Simulation summary

iron(110) deposited on Pb-terminated lead titanate (100) by r²SCAN+rVV10 (remark: this method failed a lab check: a work of adhesion's change between two substrates) => work of separation (WoS) 1.19 J/m2, W<sub>ad</sub> (capped at 2γ_metal) 1.19 J/m2, θ<sub>c</sub> 125 deg
cubic sodium bromide (100)/rhombohedral RbHoSe<sub>2</sub>(0001) junction, lattice match 2 by r²SCAN+rVV10 => work of interfacial separation 0.127 J/m2, closest atomic contact across the interface 3.41 Å, interface dipole potential 0.352 eV